According to TASK, interstitial H near the interface of Si3N4 on the polar faces of Al0.25Ga0.75N (1.7 Å into the amorphous Si3N4 from interface 1, the metal face, (0001), of Al0.25Ga0.75N against Si3N4, bonded to 1 N at charge +1, bonded to 1 Ga at charge -1) (remark: one site in one model; a metastable level in HSE06; the H stays a proton, with its electrons on the stack's own atoms; the same calculation in HSE06 missed its lab check) has an ε(0/-1) − E_VBM, Al0.25Ga0.75N of 2.08 eV.